Simulation summary

formula  system  method  remark  result
tin on the gallium site with added hydrogen near the interface of a-Al2O3 on a-InGaZnO4  z = 0.6 Å into amorphous InGaZnO4, with z = 0 at interface 1  hybrid DFT (HSE06)  one site in one model; this method missed its lab check  a_iso (119Sn, atom with the most spin, q = +1) -13614.8 MHz
Sn on Zn's site with added H near the interface of amorphous Al2O3 on amorphous InGaZn4O7  6.8 Å into the amorphous InGaZn4O7 from interface 1  hybrid DFT (HSE06)  one site in one model; this method missed its lab check  a_iso (119Sn, atom with the most spin, q = +2) -12346.8 MHz